Computed values

CSi [P3m1, no. 156] | GFN1-xTB (tight binding) | ΔE (vs. P63mc phase): 2.55 meV/atom
zinc-blende ZnS [F-43m] | LDA (remark: doubtful: it includes the strain energy of another functional's geometry) | ΔE (vs. P63mc phase): -1.19 meV/atom